DFT results

Q: What does r2SCAN give for BaIrZn3 (I4mm)?
A: The net moment is 0.00 μB per atom.

Task: estimate the HSE06, as a correction to r²SCAN+rVV10 result for the Cs2HfO3 (110) surface (Cmcm).
Answer: ionisation energy by HSE06 4.11 eV and electron affinity by HSE06 at the most stable face -1.42 eV

Task: estimate the r2SCAN result for FeGaAl (I4mm).
Answer: net moment 0.00 μB per atom

Q: What does r²SCAN+U give for BaTi4O9 (BT4) (Pmmn)?
A: The shear modulus is 60 GPa and the Young's modulus is 159 GPa.

Task: estimate the r²SCAN+rVV10 result for C-type yttrium sesquioxide (no spin).
Answer: density 5.05 g/cm³ and cohesive energy 7.35 eV/atom
Experimentally, Y2O3 (Ia-3) has a cohesive energy of 6.92 eV per atom. Experimentally, Y2O3 (cubic, Ia-3) has a density of 5.03 g/cm³ (theoretical density).

Q: What does r2SCAN give for SrHf(BO3)2 (R-3)?
A: The bulk modulus is 112 GPa.

Q: What does the study of a defect (r²SCAN+rVV10, against HSE06's band edges) give for a lithium-for-zinc substitution (Li_Zn) in Zn2TeSe (P-4m2)?
A: The defect's formation energy in mid-gap, under the growth that favours it is 0.05 eV.

Task: estimate the optB86b-vdW result for TlAl16Sb15O48 (R3).
Answer: energy of formation -2.27 eV per atom